[PBEsol ΔSCF on r2SCAN geometries] monoclinic HfO2(010) between W(110) electrodes, W atom (bonded to 10 W at 2.58 to 3.17 Å and 1 Hf at 2.92 Å; in the electrode's outer plane) in a stack (remark: atoms' shifts narrowly missed their lab check; one small model of the interface): binding energy of the tungsten 4f7/2 core level from the Fermi energy, calibrated using one experimental line = 30.51 eV, ΔBE (W 4f, vs. electrode-interior mean) = -0.59 eV, initial-state (IS) term of the W 4f core-level shift (CLS) with the mean line inside the electrode set to zero = -0.48 eV, W 4f BE shift due to final-state effects, relative to the mean BE inside the electrode = -0.11 eV
[harmonic transition-state theory on RPBE//rev-vdW-DF2] surface reaction CHCHCHCHCCHCHCH_ads → CHCHCHCHC_ads + CHCHCH_ads at the Al-terminated (001) surface of θ-CuAl2 (remark: the surface itself rearranges): log10 of the forward rate constant in s⁻¹ at 200 °C = -0.9, log10 of the forward rate constant in s⁻¹ at 300 °C = 1.5, log10 of the forward rate constant in s⁻¹ at 400 °C = 3.2, common logarithm of the rate constant of the back reaction in s⁻¹ per site, at 300 °C and unit coverages = 0.3
[PBE0-D3(BJ) on r2SCAN+rVV10 geometries] BSG dielectric containing four boron atoms per 15 silicon atoms (represented by Si30B8O72), 110-atom supercells, 5 samples (remark: the glass is a bond-switching model): theoretical median Γ–Γ gap including band-tail levels = 8.28 eV
[transition-state theory on rev-vdW-DF2//r2SCAN+rVV10] bare W(110) surface, reaction HfCp2Me2 → Hf(C5H5)2Me* + Me* (HfCp2Me2 = bis(cyclopentadienyl)dimethylhafnium) at a full inhibitor layer of 3-hexyne (bound by hexyne → C6H9* + ½ H2; 3.4 per nm²), less one molecule per cell,, cell footprint 1.48 nm², gas pressure set to 10 Pa (remark: not checked against measurements; from a constrained structure, not a true saddle; other bonds change too; with estimated vibrations): base-10 logarithm of the reverse rate coefficient in s⁻¹ at 250 °C = 0.2
[rev-vdW-DF2] dissociation of Al(N(CH3)2)(Me-amd)* into Al(Me-amd)* and N(CH3)2* on Al/Ni-terminated NiAl(110), Me-amd: N,N'-dimethylacetamidinate: Al-N bond length in the transition state (breaking bond) = 4.08 Å, absolute value of the transition-state imaginary frequency, frozen slab = 19 cm⁻¹, net QTAIM charge on the adsorbate in the transition state = 0.28 e, ΔZPE‡ (forward) = -0.06 eV
[RPBE] fcc Cu, boron interstitial, in the lowest-energy configuration along its migration path (remark: the same calculation in PBEsol missed its lab check): diagonal component of the isotropic elastic dipole tensor, P11 = P22 = P33 (positive for lattice expansion) = 8.0 eV
[LAK on r2SCAN geometries] amorphous oxide with a metal composition of In:Ga:Zn = 2:1:1, Zn atom (bonded to 4 O; 3.80 Å from the defect) at interstitial H (charge -1; as H on metal; nearest metals Zn at 1.7 Å, In at 1.9 Å, In at 2.6 Å, Zn at 2.7 Å and In at 3.0 Å) (remark: such values missed their lab check; a learned potential made the glass; usually not the lowest form at this charge): ⁶⁷Zn quadrupolar coupling constant C_Q = 16.9 MHz
[rev-vdW-DF2] MoOBr3 adsorbed on Si-terminated hexagonal MoSi2(10-11) (remark: the surface itself rearranges; some starts fell apart, so it may be short-lived): internal Mo-O bond length of the adsorbate = 2.02 Å
[DFT (r2SCAN)] sapphire (Al2O3), selenium-for-oxygen substitution, M_tot = 0 μ_B at q = +6, M_tot = 1 μ_B at q = +5 (remark: it has rearranged away from the named sites; an unsure charge correction; one charge would lose its carrier to a band): mass-weighted atomic displacement between the relaxed +6 and +5 charge states = 2.92 amu^½ Å, maximum atomic displacement between charge states +6 and +5 = 0.35 Å
[DFT (r2SCAN)] amorphous indium gallium oxide with an atomic In:Ga ratio of 1:5, O atom (neighbours Ga at 1.78 Å (which has 3 O), Ga at 1.91 Å (4 O), Ga at 2.11 Å (5 O); 2.77 Å from the defect) at an O vacancy holding two H (charge +1; as H2; the missing O was bonded to 1 In and 2 Ga; nearest metals Ga at 1.9 Å, Ga at 2.2 Å, In at 2.4 Å, Ga at 3.3 Å and Ga at 3.6 Å) (remark: not checked against measurements; a learned potential made the glass; this form is never the stable one in HSE06): oxygen-17 isotropic hyperfine coupling (HFC) = -17.0 MHz, oxygen-17 principal hyperfine parameter A of smallest magnitude = -10.9 MHz, ¹⁷O hyperfine tensor eigenvalue of second-largest magnitude = -11.0 MHz, oxygen-17 principal hyperfine parameter A of largest magnitude = -29.1 MHz
[LAK on r2SCAN geometries] amorphous InGaZnO4 (cooled at 270 K/ps), O atom (bonded to 2 In and 1 Zn; 2.80 Å from the defect) at an O vacancy holding one H (charge -1; as H on metal; the missing O was bonded to 1 In, 1 Ga and 2 Zn; nearest metals Ga at 1.9 Å, Zn at 2.4 Å, Zn at 2.5 Å, In at 2.9 Å and Ga at 3.4 Å) (remark: such values missed their lab check; a learned potential made the glass; it may ionize in a larger cell; metals trap two of the electrons, and in HSE06 such forms are almost never as stable as charge +1): ¹⁷O QCC (C_Q) = 5.11 MHz
[hybrid DFT (HSE06)] 4H-SiC (P63mc, #186), complex of a boron-for-carbon substitution and a boron-for-silicon substitution, 4H polytype, charge -1, spin 1/2, on the hexagonal site of Si and the quasi-cubic site of C, about Cs symmetry, nucleus: C with 1 B at 1.70 Å and 3 Si at 1.89 to 1.91 Å, 2.94 Å from the atom with the most spin: A(¹³C) principal value (smallest in magnitude) = 5.87 MHz, ¹³C hyperfine tensor eigenvalue with the second-largest absolute value = 7.08 MHz, largest-magnitude principal value of the ¹³C hyperfine tensor = 19.8 MHz, core-polarization contribution to the ¹³C isotropic hyperfine coupling constant = -4.03 MHz
[rev-vdW-DF2//r2SCAN+rVV10] α-cristobalite SiO2(101) with 4.9 single silanols per nm², etch step (*O)3SiF + CHF3(g) → (*O)2SiF2 + *OCHF2 (CHF3 breaking the Si-O back bond), 1.63 nm² cell (remark: r2SCAN+rVV10 missed its lab check on barriers): Ea (from the adsorbed state) = 2.73 eV, barrier height relative to the separated reactants = 2.41 eV, backward barrier = 1.92 eV, effective activation energy Ea,eff (greatest rise from any state to any later state) = 2.73 eV
[r2SCAN + one-dimensional multiphonon theory with HSE06 coupling] wurtzite GaN (P63mc, #186), gallium antisite on the nitrogen site, M_tot = 0 μ_B at q = +4, M_tot = 1 μ_B at q = +3 (remark: one charge is never the lowest (negative U); from an extrapolated curve; other routes probably dominate; such values missed their lab check badly, and real capture can be far faster): direct MPE electron capture cross section at 300 K (initial charge +4) = 5.8e-20 cm²
[rev-vdW-DF2] Al(CH3)F2 adsorbed on Al/Ir-terminated IrAl(110) (remark: this method missed its lab check on binding energies): Gibbs adsorption energy within the harmonic approximation at 200 °C and 10 Pa = -0.66 eV, Gibbs adsorption energy within the harmonic approximation at 300 °C and 10 Pa = -0.39 eV, Gibbs adsorption energy within the harmonic approximation at 400 °C and 10 Pa = -0.12 eV
[PBEsol ΔSCF on r2SCAN geometries] TiN(001)–monoclinic HfO2(010)–TiN(001) sandwich structure, Hf atom (bonded to 4 O at 2.02 to 2.30 Å, 1 C at 2.06 Å and 1 N at 2.19 Å; bonded to the added C; 2.3 Å into the monoclinic HfO2(010) from the electrode's outer plane) at C on O's site (2.2 Å into the monoclinic HfO2(010) from the electrode's outer plane) in a stack (remark: atoms' shifts narrowly missed their lab check; one small model of the interface; the stack has a lower, rebuilt form; includes a wider rearrangement of the stack; the oxide's binding energies are probably too high): Hf 4f BE shift vs. HfF4(g) (solid from EF, gas from E_vac) = -9.46 eV